Simulation summary

TiHfCN (R3m, No. 160), O replacing N, 25% O doping / WC / DOS near E_F (about ±0.4 eV) 0.315 states/eV per atom
ScSbSe2Te (R3m, No. 160) / SCAN / m_e* 0.69 m₀
Cs4NaAgTa2S8 (F222, No. 22) / MACE-MPA-0 (machine-learned potential) / maximum zone-centre vibrational frequency of the computational cell 423.5 1/cm / ΔH_mix relative to Cs2AgTaS4 (Fddd) and Cs2NaTaS4 (Fddd) 10.17 meV atom⁻¹
ordered Si0.25Ge0.75O2 (C2, No. 5) / PBEsol / avg. distance from Si to its 4 NNs 1.629 angstrom / avg. distance from Ge to its 4 NNs 1.752 angstrom
Li-Mg compound Li2Mg (Cmcm, No. 63), neutral Mg vacancy defect, 36-atom simulation cell, Li-rich chemical potentials / PET-OMat-S (machine-learned potential) / E_f 0.47 eV
Ge2BiSb3Te8 (Pm, No. 6), neutral Sb antisite on the Ge site (site 1 of 2), 28-atom supercell / rev-vdW-DF2 / average outward relaxation of the first-neighbor shell around the defect 0.096 angstrom / largest displacement of a host atom 0.135 angstrom
1T-TiSe2 (P-3m1) / vdW-DF / DOS near E_F (about ±0.2 eV) 0.284 states/eV per atom / Fermi velocity averaged over the Fermi surface 3.952 10⁵ m/s
LaP3O9 (C2221), N substituting for O (site 4 of 5), 1 in 18 / r2SCAN / lattice parameter a 8.678 angstrom / cell parameter along the b axis 11.29 angstrom / c-axis length 7.498 angstrom / mean nearest-neighbor distance d_NN of the dopant site 1.603 angstrom / relative change in volume per atom 1.341 %